Simulation summary

According to LDA, hexagonal Ti5W in P6/mmm, #191 has a calculated band gap of 0.00 eV.
According to HSE06, Ga6AsBi5 in R3 has a calculated band gap of 0.00 eV.
According to GGA-PBEsol, monoclinic CoAgCu2 in P2/m, #10 has a calculated band gap of 0.00 eV.
According to HSE06+D3, triclinic C12H8N2O4 in P-1, #2 (pressure: 1 GPa) has a calculated band gap of 3.40 eV.
At the AM05 level, eta-Mn3N2 in I4/mmm, #139 (NM calculation) (remark: doubtful: it includes the strain energy of another functional's geometry) shows an E − E_FM (FM-initialized reference) of -35.79 meV per Mn atom.
According to LAK, trigonal Ru2AgCu5 in P3m1, #156 (+3% uniaxial deformation along [0001], cell otherwise fixed) has a density of states within about 0.2 eV of the Fermi energy of 0.737 states/eV per atom, a strain energy of 6.731 meV/atom and a uniaxial tensile stress (negative in compression) of 6.035 GPa.
According to GGA-PBEsol, Mn4HgS4Te in Cm has a magnetic moment per atom of 1.95 Bohr magnetons per atom.
According to HSE06, Zr3SiP in Cmcm has a bulk modulus of 132 GPa.
According to PET-MAD-S 1.6+D3(BJ) (machine-learned potential), hexagonal BiTeF in P63mc, #186 has a lowest zone-center optical phonon frequency (negative if imaginary) of 12.44 1/cm.
According to PBEsol+DMFT, trigonal Ni2PtAl3 in P3m1, #156 has a calculated band gap of 0.00 eV.
At the HSE06 level, rhombohedral CrFeCo4Al2 in R-3m, #166 shows a ΔH_f of -0.26 eV/atom.
At the r2SCAN+D3(BJ) level, rhombohedral Li2TeI6 in R-3, #148 shows an orientationally averaged effective hole mass (harmonic average) of 1.309 m0, an arithmetic mean of the Voigt and Reuss shear moduli of 8.62 GPa, a Hill Young's modulus E_H of 21.45 GPa, an elastic stiffness coefficient c11 of 34.55 GPa and an elastic stiffness coefficient c12 of 8.92 GPa.